First-principles data

Within ωB97X-D3(BJ) (ωB97X-V for some structures), the gas-phase reaction MoOCl4 + SiH3OH → Mo(OSiH3)(OH)Cl4 (second reactant: a molecular model of a lone silanol, in its smallest model; surface modeled: silica) is found to have a Δ‡S at 298 K and 1 bar (singlet PES, referenced to separated reactants) of -165.6 J/(mol K) and a ΔE_ZPE (singlet TS minus separated reactants) of -4.1 kJ mol⁻¹.

Within ωB97X-D3(BJ), the gas-phase abstraction Ir(EtCp)(cod) + OH → Ir(cyclo[C(CHCH3)CHCHCHCH])(cod) + H2O (cod: 1,5-cyclooctadiene) is found to have a ΔS‡(298 K, 1 bar) relative to separated reactants on the doublet surface of -144.1 J/(mol K) and a ΔZPE‡ (doublet, relative to separated reactants) of -2.9 kJ mol⁻¹.

the gas-phase ligand exchange GaF3 + SiH2Cl2 → GaClF2 + SiH2ClF was studied in ωB97X-D3(BJ), where its Δ‡S at 298 K and 1 bar (singlet PES, referenced to separated reactants) equals -160.9 J/(mol K) and its ΔE_ZPE (singlet TS minus separated reactants) equals 4.0 kJ mol⁻¹.

the gas-phase reaction RuO4 + Si(OH)(CH3)(OSiH3)2 → RuO3(OSi(CH3)(OSiH3)2)(OH) (second reactant: a molecular model of a silanol beside a methyl; surface modeled: a low-k organosilicate) was studied in ωB97X-D3(BJ), where its Δ‡S at 298 K and 1 bar (singlet PES, referenced to separated reactants) equals -171.3 J/(mol K) and its ΔE_ZPE (singlet TS minus separated reactants) equals -4.3 kJ mol⁻¹.

the gas-phase silylation Cu(Me-amd) + SiH4 → Cu(SiH3) + HMe-amd (HMe-amd: N,N'-dimethylacetamidine, Me-amd: N,N'-dimethylacetamidinate) was studied in ωB97X-D3(BJ), where its Δ‡S at 298 K and 1 bar (singlet PES, referenced to separated reactants) equals -154.0 J/(mol K) and its ΔE_ZPE (singlet TS minus separated reactants) equals -0.3 kJ mol⁻¹.

Within ωB97X-D3(BJ), the gas-phase protolysis TiCl4 + HN(CH3)2 → Ti(N(CH3)2)Cl3 + HCl is found to have a Δ‡S at 298 K and 1 bar (singlet PES, referenced to separated reactants) of -152.1 J/(mol K) and a ΔE_ZPE (singlet TS minus separated reactants) of -12.4 kJ mol⁻¹.

the gas-phase reaction GeH4 + N2H4 → GeH3NHNH2 + H2 was studied in ωB97X-D3(BJ), where its Δ‡S at 298 K and 1 bar (singlet PES, referenced to separated reactants) equals -129.4 J/(mol K) and its ΔE_ZPE (singlet TS minus separated reactants) equals -8.6 kJ mol⁻¹.

the gas-phase ligand exchange MoOCl3 + Si2H6 → MoH(O)Cl2 + SiH3SiH2Cl was studied in ωB97X-D3(BJ), where its ΔS‡(298 K, 1 bar) relative to separated reactants on the doublet surface equals -173.6 J/(mol K) and its ΔZPE‡ (doublet, relative to separated reactants) equals 5.2 kJ mol⁻¹.

Within ωB97X-D3(BJ), the gas-phase oxidative addition CoCl2 + HCl → CoHCl3 (remark: spin-contaminated) is found to have a ΔS‡(298 K, 1 bar) relative to separated reactants on the doublet surface of -117.0 J/(mol K) and a ΔZPE‡ (doublet, relative to separated reactants) of 0.8 kJ mol⁻¹.

Within ωB97X-D3(BJ), the gas-phase oxidative addition Rh(acac) + NH3 → RhH(acac)(NH2) (acac: acetylacetonate) (remark: a ground state's spin is unsure) is found to have a transition-state entropy relative to the separated reactants at 298 K and 1 bar for the triplet pathway of -139.1 J/(mol K) and a zero-point correction to the triplet barrier height measured from the separated reactants of -6.2 kJ mol⁻¹.

the homogeneous gas reaction in which RhCl(PF3)2 and Zn(C2H5)2 swap ligands to yield Rh(C2H5)(PF3)2 and Zn(C2H5)Cl was studied in ωB97X-D3(BJ), where its Δ‡S at 298 K and 1 bar (singlet PES, referenced to separated reactants) equals -214.6 J/(mol K) and its ΔE_ZPE (singlet TS minus separated reactants) equals 3.2 kJ mol⁻¹.

the vapor-phase conversion of MoI4 and SiH3 into MoI3 and SiH3I by an abstraction mechanism was studied in ωB97X-D3(BJ), where its activation entropy at 298 K and 1 bar (from separated reactants, quartet path) equals -156.3 J/(mol K) and its zero-point contribution to the activation enthalpy (from separated reactants, quartet path) equals 12.2 kJ/mol.

Within ωB97X-D3(BJ), the gas-phase reaction CoCp(CO) + B(OH)(OSiH3)2 → CoH(OB(OSiH3)2)Cp(CO) (second reactant: a molecular model of boron's hydroxyl; surface modeled: silica) is found to have a Δ‡S at 298 K and 1 bar (singlet PES, referenced to separated reactants) of -198.9 J/(mol K) and a ΔE_ZPE (singlet TS minus separated reactants) of -5.3 kJ mol⁻¹.

the gas-phase reaction MoOF4 + Si(CH3)(OSiH3)3 → Mo(OSi(OSiH3)3)(CH3)F4 (second reactant: a molecular model of a methyl; surface modeled: a low-k organosilicate) was studied in ωB97X-D3(BJ), where its Δ‡S at 298 K and 1 bar (singlet PES, referenced to separated reactants) equals -202.7 J/(mol K) and its ΔE_ZPE (singlet TS minus separated reactants) equals 4.3 kJ mol⁻¹.

the gas-phase ligand exchange Ru(C2H5)Cp(CO)2 + Al(CH3)2Cl → RuCpCl(CO)2 + Al(C2H5)(CH3)2 was studied in ωB97X-D3(BJ), where its Δ‡S at 298 K and 1 bar (singlet PES, referenced to separated reactants) equals -195.8 J/(mol K) and its ΔE_ZPE (singlet TS minus separated reactants) equals -0.8 kJ mol⁻¹.

Within ωB97X-D3(BJ), the gas-phase reaction HfCp2Cl2 + C6H5OH → Hf(OC6H5)Cp2Cl + HCl (second reactant: a molecular model of a phenolic hydroxyl; surface modeled: an oxidised carbon mask, or a resist) is found to have a Δ‡S at 298 K and 1 bar (singlet PES, referenced to separated reactants) of -203.2 J/(mol K) and a ΔE_ZPE (singlet TS minus separated reactants) of -0.6 kJ mol⁻¹.

Within ωB97X-D3(BJ), the gas-phase protolysis Rh(EtCp)(CO)2 + HI → RhI(CO)2 + EtCpH (EtCpH: 1-ethylcyclopentadiene) is found to have a Δ‡S at 298 K and 1 bar (singlet PES, referenced to separated reactants) of -150.5 J/(mol K) and a ΔE_ZPE (singlet TS minus separated reactants) of -1.2 kJ mol⁻¹.

Within ωB97X-D3(BJ), Ir(acac)(cod) + H2 → IrH2(acac)(cod) (oxidative addition, gas phase) (acac: acetylacetonate, cod: 1,5-cyclooctadiene) is found to have a Δ‡S at 298 K and 1 bar (singlet PES, referenced to separated reactants) of -117.1 J/(mol K) and a ΔE_ZPE (singlet TS minus separated reactants) of 12.7 kJ mol⁻¹.

the gas-phase reaction HfI4 + SiF(OH)(OSiH3)2 → Hf(OSiF(OSiH3)2)I3 + HI (second reactant: a molecular model of a silanol beside a fluoride; surface modeled: silica) was studied in ωB97X-D3(BJ) (remark: another of the model's groups binds in the highest saddle, which may lie too low), where its Δ‡S at 298 K and 1 bar (singlet PES, referenced to separated reactants) equals -221.1 J/(mol K) and its ΔE_ZPE (singlet TS minus separated reactants) equals -8.6 kJ mol⁻¹.

Within ωB97X-D3(BJ), the gas-phase reaction Si(CH3)2(N(CH3)2)2 + SiH(NH2)3 → SiH(CH3)2(N(CH3)2) + Si(NH2)3(N(CH3)2) (second reactant: a molecular model of a hydride on nitride; surface modeled: silicon nitride) is found to have a Δ‡S at 298 K and 1 bar (singlet PES, referenced to separated reactants) of -219.9 J/(mol K) and a ΔE_ZPE (singlet TS minus separated reactants) of 13.3 kJ mol⁻¹.

Within ωB97X-D3(BJ), the gas-phase oxidative addition CuCp + NH3 → CuH(NH2)Cp is found to have a transition-state entropy relative to the separated reactants at 298 K and 1 bar for the triplet pathway of -102.2 J/(mol K) and a zero-point correction to the triplet barrier height measured from the separated reactants of -17.4 kJ mol⁻¹.

the homogeneous gas reaction in which RhCl(CO) oxidatively adds N2H4 to afford Rh(NH2)2Cl(CO) was studied in ωB97X-D3(BJ) (remark: spin-contaminated), where its Δ‡S at 298 K and 1 bar (singlet PES, referenced to separated reactants) equals -159.1 J/(mol K) and its ΔE_ZPE (singlet TS minus separated reactants) equals -3.8 kJ mol⁻¹.

the homogeneous gas reaction in which BCl3 and Si2H6 swap ligands to yield BHCl2 and SiH3SiH2Cl was studied in ωB97X-D3(BJ), where its Δ‡S at 298 K and 1 bar (singlet PES, referenced to separated reactants) equals -151.9 J/(mol K) and its ΔE_ZPE (singlet TS minus separated reactants) equals 8.8 kJ mol⁻¹.

the gas-phase reaction Si(CH3)2(N(CH3)2)2 + cyclo[CH2SiH2CH2SiH2] → Si(CH3)2(N(CH3)2)(CH2SiH2CH2SiH2N(CH3)2) (second reactant: a molecular model of a carbosilane ring of two Si; surface modeled: a low-k organosilicate) was studied in ωB97X-D3(BJ), where its Δ‡S at 298 K and 1 bar (singlet PES, referenced to separated reactants) equals -232.9 J/(mol K) and its ΔE_ZPE (singlet TS minus separated reactants) equals 15.4 kJ mol⁻¹.

the homogeneous gas reaction in which BBr3 and Si2H6 swap ligands to yield BHBr2 and SiH3SiH2Br was studied in ωB97X-D3(BJ), where its Δ‡S at 298 K and 1 bar (singlet PES, referenced to separated reactants) equals -158.1 J/(mol K) and its ΔE_ZPE (singlet TS minus separated reactants) equals 9.1 kJ mol⁻¹.

Within ωB97X-D3(BJ), the gas-phase reaction Ru(cyclo[CHCHCHCHN])(EtCp) + C6H5OH → Ru(OC6H5)(EtCp) + cyclo[CHCHCHCHNH] (second reactant: a molecular model of a phenolic hydroxyl; surface modeled: an oxidised carbon mask, or a resist) is found to have a Δ‡S at 298 K and 1 bar (singlet PES, referenced to separated reactants) of -180.3 J/(mol K) and a ΔE_ZPE (singlet TS minus separated reactants) of -9.7 kJ mol⁻¹.

the gas-phase silylation MoCl4 + SiH4 → Mo(SiH3)Cl3 + HCl was studied in ωB97X-D3(BJ), where its transition-state entropy relative to the separated reactants at 298 K and 1 bar for the triplet pathway equals -130.3 J/(mol K) and its zero-point correction to the triplet barrier height measured from the separated reactants equals -2.1 kJ mol⁻¹.

Within ωB97X-D3(BJ), the gas-phase reaction Hf(CH3O)3Cp + Si(OH)2(OSiH3)2 → Hf(OSi(OH)(OSiH3)2)(CH3O)2Cp + CH3OH (second reactant: a molecular model of a geminal silanol; surface modeled: silica) is found to have a Δ‡S at 298 K and 1 bar (singlet PES, referenced to separated reactants) of -260.5 J/(mol K) and a ΔE_ZPE (singlet TS minus separated reactants) of 2.0 kJ mol⁻¹.

the gas-phase reaction Mo(CO)5 + C6H5OH → MoH(OC6H5)(CO)5 (second reactant: a molecular model of a phenolic hydroxyl; surface modeled: an oxidised carbon mask, or a resist) was studied in ωB97X-D3(BJ), where its Δ‡S at 298 K and 1 bar (singlet PES, referenced to separated reactants) equals -166.8 J/(mol K) and its ΔE_ZPE (singlet TS minus separated reactants) equals -12.6 kJ mol⁻¹.

Within ωB97X-D3(BJ), MoO2Br2 + SiH3N(CH3)2 → MoO2(N(CH3)2)Br + SiH3Br (ligand exchange, gas phase) is found to have a Δ‡S at 298 K and 1 bar (singlet PES, referenced to separated reactants) of -199.4 J/(mol K) and a ΔE_ZPE (singlet TS minus separated reactants) of 5.9 kJ mol⁻¹.

Within ωB97X-D3(BJ), the gas-phase reaction CoCp2 + Si(NH2)4 → Co(NHSi(NH2)3)Cp + CpH (second reactant: a molecular model of an amino group; surface modeled: silicon nitride) (remark: another of the model's groups binds in the highest saddle, which may lie too low) is found to have an activation entropy at 298 K and 1 bar (from separated reactants, quartet path) of -151.7 J/(mol K) and a zero-point contribution to the activation enthalpy (from separated reactants, quartet path) of -9.8 kJ/mol.

the gas-phase ligand exchange IrF6 + AlCl3 → IrClF5 + AlCl2F was studied in ωB97X-D3(BJ), where its activation entropy at 298 K and 1 bar (from separated reactants, quartet path) equals -138.2 J/(mol K) and its zero-point contribution to the activation enthalpy (from separated reactants, quartet path) equals -0.5 kJ/mol.